InGa3Se6 (Pc) by r²SCAN+rVV10 → density 5.17 g/cm³, energy above competing phases 9 meV/atom, cohesive energy 3.48 eV/atom
NaLi3Ca3B21AsF (P4/mmm, #123) by r²SCAN+rVV10 → density 2.50 g/cm³, energy above competing phases 51 meV/atom, cohesive energy 5.56 eV/atom, states at Fermi level 0.04 per eV per atom
TiCo6Ga (Fm-3m, #225) by DFT (PBEsol) → density 8.79 g/cm³, energy above competing phases 136 meV/atom, states at Fermi level 1.47 per eV per atom
BaCa2CuFe2O7 (P4/mmm) by r²SCAN+U → density 5.20 g/cm³, energy above competing phases 11 meV/atom
Mn4C (Pm-3m, #221) by r2SCAN meta-GGA → density 6.02 g/cm³, energy above competing phases -29 meV/atom, cohesive energy 4.18 eV/atom, states at Fermi level 0.42 per eV per atom
Mn3Al (P63/mmc) by r2SCAN meta-GGA → density 5.49 g/cm³, energy above competing phases 18 meV/atom, cohesive energy 3.49 eV/atom, states at Fermi level 0.51 per eV per atom
CdZnSn2Sb4 (P21, #4) by r²SCAN+rVV10 → density 6.61 g/cm³, energy above competing phases 114 meV/atom, cohesive energy 2.59 eV/atom, states at Fermi level 0.21 per eV per atom
silver orthovanadate (Ag3VO4) (I-43d, #220), no spin by r2SCAN meta-GGA → density 4.93 g/cm³
VOSe (C2/m, #12) by r²SCAN+rVV10 → density 5.02 g/cm³, energy above competing phases 56 meV/atom, cohesive energy 5.23 eV/atom, states at Fermi level 0.31 per eV per atom
FeNbO2F4 (Cmmm, #65) by r²SCAN+U+rVV10 → density 3.49 g/cm³, energy above competing phases 167 meV/atom
BaB5O4 (Pmn21, #31) by r2SCAN meta-GGA → density 4.33 g/cm³, energy above competing phases 40 meV/atom, cohesive energy 6.47 eV/atom
Cu4TaO4 (P2/c, #13) by r2SCAN meta-GGA → density 7.17 g/cm³, energy above competing phases 89 meV/atom, cohesive energy 5.25 eV/atom, states at Fermi level 0.08 per eV per atom
MgMn3O4 (P63mc, #186) by r²SCAN+U → density 4.06 g/cm³, energy above competing phases 38 meV/atom
Rb2GeF6 (Fdd2) by r2SCAN meta-GGA → density 3.43 g/cm³, energy above competing phases 192 meV/atom, cohesive energy 3.99 eV/atom
alpha-molybdenum disilicide (I4/mmm, #139) by r2SCAN meta-GGA → density 6.30 g/cm³, energy above competing phases -147 meV/atom, cohesive energy 5.45 eV/atom, states at Fermi level 0.07 per eV per atom; vs measured: density = 6.2 g/cm³ (pore-free)
Co2PdGa2 (Immm, #71) by r2SCAN meta-GGA → density 9.15 g/cm³, energy above competing phases 183 meV/atom, cohesive energy 4.00 eV/atom, states at Fermi level 0.39 per eV per atom
Cu2PF (P-1, #2) by r²SCAN+rVV10 → density 5.70 g/cm³, energy above competing phases 75 meV/atom, cohesive energy 4.02 eV/atom, states at Fermi level 0.27 per eV per atom
TaGe9 (Cmmm) by r2SCAN meta-GGA → density 6.26 g/cm³, energy above competing phases 86 meV/atom, cohesive energy 4.27 eV/atom, states at Fermi level 0.12 per eV per atom
LaScHfO5 (Pbam) by r2SCAN meta-GGA → density 6.66 g/cm³, energy above competing phases 58 meV/atom, cohesive energy 7.36 eV/atom
Cu4(SO4)Te (P1, #1) by r²SCAN+rVV10 → density 5.81 g/cm³, energy above competing phases 81 meV/atom, cohesive energy 4.05 eV/atom
Pt4Ge5 (P63/mmc, #194) by r2SCAN meta-GGA → density 11.59 g/cm³, energy above competing phases 133 meV/atom, cohesive energy 4.98 eV/atom, states at Fermi level 0.30 per eV per atom
GeReO4 (Cmmm, #65) by r2SCAN meta-GGA → density 8.70 g/cm³, energy above competing phases 113 meV/atom, cohesive energy 5.42 eV/atom
NaBaAlTeO6 (P4/nmm, #129) by r2SCAN meta-GGA → density 5.60 g/cm³, cohesive energy 4.84 eV/atom
silicon dioxide (SiO2) (P3121, #152) by r²SCAN+rVV10 → density 2.71 g/cm³, cohesive energy 6.56 eV/atom; vs measured: density = 2.65 g/cm³ (β-quartz (low-temperature form, trigonal), 293 K), cohesive energy = 1857 kJ/mol (α-quartz, 298 K, atomisation enthalpy at 25 °C)